First-principles data

Q: What does DFT-r2SCAN give for a substitutional gold impurity at the niobium site (Au_Nb) in rhombohedral NbLiO₃ (R3c)?
A: The dNN(Au–O) at q = -2 is 1.99 angstrom, the Au off-site displacement, q = -2 is 0.13 angstrom, the dNN(Au–O) at q = -3 is 2.10 angstrom, the Au off-site displacement, q = -3 is 0.06 angstrom, the dNN(Au–O) at q = -4 is 2.01 angstrom and the Au off-site displacement, q = -4 is 0.89 angstrom.

Task: estimate the DD-RSH-CAM result for a substitutional gold impurity at the magnesium site (Au_Mg) in Al₂MgO₄ spinel.
Answer: dNN(Au–O) at q = +3 1.90 angstrom, Au off-site displacement, q = +3 0.63 angstrom, dNN(Au–O) at q = +2 1.89 angstrom, Au off-site displacement, q = +2 0.61 angstrom, dNN(Au–O) at q = +1 2.01 angstrom and Au off-site displacement, q = +1 0.16 angstrom

Task: estimate the DD-RSH-CAM result for a gold interstitial defect (Auᵢ) in tetragonal HfSiO₄ (I4₁/amd).
Answer: dNN(Au–O) at q = +3 1.92 angstrom, dNN(Au–O) at q = +2 2.01 angstrom, dNN(Au–O) at q = +1 2.04 angstrom and dNN(Au–Si) at q = -1 2.26 angstrom

Q: What does DFT-r2SCAN give for a substitutional gold impurity at the bismuth site (Au_Bi) in ferroelectric Ta₂Bi₂SrO₉?
A: The dNN(Au–O) at q = +3 is 1.96 angstrom, the Au off-site displacement, q = +3 is 0.80 angstrom, the dNN(Au–O) at q = 0 is 1.99 angstrom, the Au off-site displacement, q = 0 is 1.02 angstrom, the dNN(Au–O) at q = -2 is 2.34 angstrom and the Au off-site displacement, q = -2 is 0.13 angstrom.

Task: estimate the DD-RSH-CAM result for a gold interstitial defect (Auᵢ) in t-HfO₂ (remark: this charge state isn't settled).
Answer: dNN(Au–O) at q = +4 1.95 angstrom, dNN(Au–O) at q = +3 1.94 angstrom, dNN(Au–O) at q = +1 2.27 angstrom, dNN(Au–O) at q = -1 2.50 angstrom and dNN(Au–O) at q = -3 2.47 angstrom